- Ga3Al2N4P in Cm: HSE calculated smallest direct gap 1.472 eV
- Sn3Ge4Si3 in Imm2, +0.75% biaxial strain in the (001) plane: HSE calculated smallest direct gap 0.650 eV, energy relative to the unstrained cell 1.031 meV/atom, mean in-plane stress, positive in tension 0.902 GPa
- Ba2Pd3O5 in Cmmm, at 20 GPa: HSE (remark: doubtful) calculated smallest direct gap 1.091 eV
- SnPt2S2Se4 in P3m1: HSE06+D3(BJ) (remark: doubtful) calculated smallest direct gap 1.446 eV
- Li5BiO5 in C2/m: r²SCANh calculated smallest direct gap 3.488 eV
- In2GaAl2As5 in I-4m2, on the lattice of In2GaAl2Sb5: B3LYP calculated smallest direct gap 0.368 eV
- CdPbO3 in R-3: HSE calculated smallest direct gap 1.238 eV
- ordered Sr0.5Ca0.5S2 in P4/nbm: r²SCAN calculated smallest direct gap 1.911 eV